Calculated properties

r²SCAN+rVV10 predicts that Sb-121 Moessbauer spectrometry of Sb2SeS2 (Pnma) has a mean isomer shift δ with respect to InSb of -5.92 mm/s.
r²SCAN+rVV10 predicts that Sb-121 Moessbauer spectrometry of Ca2Sb2S5 (P21/c) has a mean isomer shift δ with respect to InSb of -4.70 mm/s.